compound, symmetry, case, functional, remark, result, experiment
Al2BAs3, "P3m1, #156", +1% uniaxial strain along [0001], r2SCAN, -, ⟨ε_⊥⟩ -0.214 %, -
WF5, "C2/c, #15", +2.4% biaxial strain in the (001) plane, r2SCAN, -, calculated band gap E_g 0.00 eV, -
Ca2STe, "R3m, #160", -, r2SCAN, -, mass density 2.676 g/cm^3; average distance from each atom to its closest neighbor 2.814 Å; a 4.677 Å; cell parameter along the c axis 23.57 Å; average Ca-site bond length (4 nearest neighbors) 2.900 Å, -
CaSrBr2, "R-3m, #166", +3% uniaxial strain along [1-100], r2SCAN, without LO-TO splitting, highest Γ-point phonon frequency 148 1/cm, -
Li6AsBi, "P-6m2, #187", -, PBEsol, doubtful: the gap is so narrow that the bands may be inverted, conduction-band effective mass 0.28 m_0, -
YGaO2S, P4mm, -, SevenNet-l3i5+D3(BJ) (machine-learned potential), -, polycrystalline shear modulus in the Voigt-Reuss-Hill approximation 49.56 GPa; VRH-averaged elastic modulus E 127.5 GPa; elastic stiffness c11 182.3 GPa; elastic stiffness c12 91.67 GPa; elastic stiffness c13 50.45 GPa; elastic stiffness c33 156.1 GPa, -
SrCaAu2Sb2, Cm, -, AM05, -, cell volume per atom 26.8 Å³/atom, -
Sn3TiSe8, "P2/m, #10", -, rVV10, without LO-TO splitting, highest Γ-point phonon frequency 241 1/cm, -
ZnHg2CdTe4, "R3m, #160", -, r2SCAN, -, lowest optical phonon frequency at Γ (imaginary shown as negative) 17.93 1/cm; 300 K lattice thermal conductivity (LTC) transverse to the c axis 1.313 W/(m K), -
phenacite-type Ge3N4, -, +2.4% shear strain between [1-100] and [11-20], MACE-MPA-0 (machine-learned potential), -, strain energy 1.088 meV/atom; shear stress 1.209 GPa, -
Zn2TiO4, C2/m, -, HSE06, -, calculated E_g^dir 4.039 eV, "Zn2TiO4 (cubic inverse spinel, Fd-3m): optical gap = 3.44 eV (direct Tauc plot, phase assigned within multiphase powder, diffuse reflectance Tauc plot)"
CdYNS, "R-3m, #166", -, HSE06+D3(BJ), -, cell volume per atom 18.6 Å³/atom, -